Task: estimate the LAK on r2SCAN geometries result for an O atom (bonded to 2 In, 1 Ga and 1 Zn; 3.93 Å from the defect) at interstitial H (charge -1; as a hydroxyl; nearest metals Ga at 2.2 Å, Zn at 2.2 Å, Ga at 2.5 Å, Zn at 2.6 Å and In at 3.1 Å) in amorphous multicomponent oxide with In, Ga and Zn cations in a mole ratio of 4:2:3 (remark: such values missed their lab check; a learned potential made the glass; metals trap two of the electrons, and in HSE06 such forms are almost never as stable as charge +1; includes a lasting rearrangement of the glass).
Answer: ¹⁷O quadrupolar coupling constant C_Q -1.71 MHz

Task: estimate the HSE06 on r2SCAN geometries result for an O atom (bonded to 1 In and 3 Zn; 3.62 Å from the defect) at an O vacancy holding two H (charge +2; as one H on metal and a hydroxyl; the missing O was bonded to 3 In; nearest metals In at 2.0 Å, In at 2.3 Å, In at 2.6 Å, In at 2.9 Å and In at 3.3 Å) in amorphous multicomponent oxide with In, Ga and Zn cations in a mole ratio of 5:1:6 (remark: such values missed their lab check; a learned potential made the glass).
Answer: ¹⁷O quadrupolar coupling constant C_Q 1.54 MHz

Task: estimate the LAK on r2SCAN geometries result for an O atom (bonded to 1 Ga and 2 Zn; 3.16 Å from the defect) at interstitial H (charge +1; as a hydroxyl; nearest metals Zn at 2.4 Å, Zn at 2.4 Å, In at 2.6 Å, Zn at 2.7 Å and In at 2.9 Å) in melt-quenched amorphous InGaZnO<sub>4</sub> (quench rate 3 K/ps) (remark: such values missed their lab check; a learned potential made the glass).
Answer: ¹⁷O quadrupolar coupling constant C_Q 5.14 MHz

Q: What does LAK on r2SCAN geometries give for an O atom (bonded to 2 In, 1 Ga and 1 Zn; to 2 In and 1 Zn without the defect; 3.63 Å from the defect) at an O vacancy holding one H (charge -1; as H on metal; the missing O was bonded to 2 In and 1 Ga; nearest metals Ga at 1.8 Å, In at 2.2 Å, In at 2.2 Å, Ga at 3.4 Å and In at 3.5 Å) in amorphous multicomponent oxide with In, Ga and Zn cations in a mole ratio of 2:3:1 (remark: such values missed their lab check; a learned potential made the glass; it may ionize in a larger cell; metals trap two of the electrons, and in HSE06 such forms are almost never as stable as charge +1; includes a lasting rearrangement of the glass; the sign means little, as η is near 1)?
A: The ¹⁷O quadrupolar coupling constant C_Q is -3.04 MHz.

Q: What does LAK on r2SCAN geometries give for an O atom (bonded to 1 In and 2 Ga; 3.40 Å from the defect) at interstitial H (charge -1; as a hydroxyl; nearest metals Zn at 2.5 Å, Zn at 2.6 Å, Zn at 2.6 Å, In at 2.9 Å and In at 2.9 Å) in amorphous multicomponent oxide with In, Ga and Zn cations in a mole ratio of 5:1:3 (remark: such values missed their lab check; a learned potential made the glass; metals trap two of the electrons, and in HSE06 such forms are almost never as stable as charge +1; includes a lasting rearrangement of the glass)?
A: The ¹⁷O quadrupolar coupling constant C_Q is 4.66 MHz.

Task: estimate the HSE06 on r2SCAN geometries result for an O atom (bonded to 3 In and 1 Zn at 1.91 to 2.21 Å) in amorphous In-Zn oxide (In:Zn = 2:1) (defect-free, quenched sample 2) (remark: such values missed their lab check; a learned potential made the glass).
Answer: ¹⁷O quadrupolar coupling constant C_Q 3.53 MHz

Task: estimate the HSE06 on r2SCAN geometries result for an O atom (bonded to 4 In at 2.10 to 2.33 Å) in amorphous multicomponent oxide with In, Ga and Zn cations in a mole ratio of 2:1:1 (pristine, quenched model 3) (remark: such values missed their lab check; a learned potential made the glass).
Answer: ¹⁷O quadrupolar coupling constant C_Q 2.52 MHz

Task: estimate the r²SCAN result for an O atom (bonded to 4 Ga; 3.07 Å from the defect) at interstitial H (charge +1; as a hydroxyl; nearest metals Ga at 2.5 Å, Ga at 2.6 Å, Ga at 2.9 Å, Ga at 3.0 Å and Ga at 3.3 Å) in amorphous-phase Ga<sub>2</sub>O<sub>3</sub> (remark: such values missed their lab check; a learned potential made the glass).
Answer: ¹⁷O quadrupolar coupling constant C_Q 3.67 MHz and asymmetry parameter of the nuclear quadrupole interaction 0.31

Q: What does HSE06 on r2SCAN geometries give for an O atom (bonded to 4 In; to 3 In without the defect; 3.63 Å from the defect) at interstitial H (charge -1; as a hydroxyl; nearest metals In at 2.4 Å, Zn at 2.6 Å, In at 2.8 Å, In at 2.8 Å and In at 3.1 Å) in amorphous multicomponent oxide with In, Ga and Zn cations in a mole ratio of 4:1:1 (remark: such values missed their lab check; a learned potential made the glass; metals trap two of the electrons, and in HSE06 such forms are almost never as stable as charge +1; includes a lasting rearrangement of the glass)?
A: The ¹⁷O quadrupolar coupling constant C_Q is 1.83 MHz.

Task: estimate the r²SCAN result for an O atom (bonded to 4 In; 2.88 Å from the defect) at an O vacancy (charge +2; the missing O was bonded to 2 In and 1 Ga; nearest metals In at 2.4 Å, Ga at 2.6 Å, Ga at 2.8 Å, In at 3.0 Å and Ga at 3.2 Å) in amorphous multicomponent oxide with In, Ga and Zn cations in a mole ratio of 1:2:1 (remark: such values missed their lab check; a learned potential made the glass).
Answer: ¹⁷O quadrupolar coupling constant C_Q -2.60 MHz and asymmetry parameter of the nuclear quadrupole interaction 0.82

Q: What does LAK on r2SCAN geometries give for an O atom (bonded to 1 Ga and 2 Zn; 2.96 Å from the defect) at an O vacancy holding one H (charge +1; as H on metal; the missing O was bonded to 2 Ga and 2 Zn; nearest metals Zn at 1.8 Å, Zn at 2.0 Å, Ga at 2.5 Å, Zn at 3.0 Å and Ga at 3.0 Å) in amorphous Ga-Zn oxide (Ga:Zn = 1:1) (remark: such values missed their lab check; a learned potential made the glass)?
A: The ¹⁷O quadrupolar coupling constant C_Q is 4.60 MHz.